First-principles data

interstitial La in a-SiOₓ with stoichiometry parameter x = 1.5, charge +1, mean over cells' lowest sites / r2SCAN (remark: this method missed its lab check; the glass is a bond-switching model) / minimum interatomic distance to La 2.10 angstrom
interstitial La in amorphous BN with sp²-hybridized bonding, charge +1, mean over cells' lowest sites / r2SCAN (remark: this method missed its lab check; the glass is a bond-switching model) / minimum interatomic distance to La 2.39 angstrom